Compound  Space group  System  lab value  Method  Remark  Result
SiC  P3m1  -  SiC (3C, F-43m): smallest direct gap = 5.8 eV (X5v-X1c critical point transition, assigned with band calculation, reflectivity)  HSE06  -  calculated Eg^dir 3.923 eV
Rb2AuInI6  Fm-3m, cubic  -  -  WC  -  ΔEf -0.94 eV atom⁻¹
8H-ZnS  P63mc  +4.5% uniaxial strain along [0001], other dimensions held  unstrained ZnS (ZnS type): electronic permittivity = 5.07; unstrained ZnS (phase not stated): refractive index = 2.356 (298 K)  PBE  -  lowest optical-branch frequency at the BZ center (negative for an imaginary mode) 33.06 cm⁻¹; mean clamped-ion dielectric constant 6.007; direction-averaged n(0) 2.451
InAlPSb  R3m, rhombohedral  in the InAlAsSb lattice  -  LDA  -  calculated E_gap 0.00 eV
Ba  P6/mmm  -  -  LDA  -  density of electronic states g(E) within roughly 0.4 eV on either side of the Fermi level 1.273 states/eV per atom; energy relative to bcc 305.6 meV atom⁻¹
Ru2PtNi  P4/mmm, tetragonal  -  -  PBEsol  -  lowest optical-branch frequency at the BZ center (negative for an imaginary mode) 91.26 cm⁻¹
WMoTe4  -  sheet, +1.6% biaxial strain in its plane  -  GLLB-SC  -  hole effective mass mh* harmonically averaged over directions 0.459 m_0
Cd3HgTe4  Cm, monoclinic  -  -  PBEsol  -  a-axis lattice constant 15.23 Å; unit-cell edge length b 4.600 Å; unit cell dimension c 7.957 Å; calculated density 6.342 g/cm³; mean distance to the closest neighbouring atom 2.812 Å; conventional unit cell angle β 100.1 deg
In4C2Sn  R3m, rhombohedral  (0001)-plane biaxial strain: +4.5%  -  rev-vdW-DF2  -  lattice strain perpendicular to the (0001) planes -2.604 %
VN  P6_3mc, hexagonal  -  -  CHGNet 0.3.0 (machine-learned potential)  doubtful: it relaxed to a cell whose proportions differ from the given one's by over 8%  ΔE relative to the WC-type structure 217.7 meV atom⁻¹
NiSi3P4  I-42m, tetragonal  -  -  LDA  doubtful: the gap is so narrow that the bands may be inverted  hole effective mass mh* harmonically averaged over directions 0.252 m_0
Fe2Ni  C2/m, monoclinic  (001)-plane biaxial strain: +1%  -  MEAM (force field)  -  volume 11.7 Å^3/atom